Ga5AlP3As3 (Pm), neutral P vacancy (site 1 of 3), 24-atom cell, from the pure elements by DFT-PBE → energy of formation 3.33 eV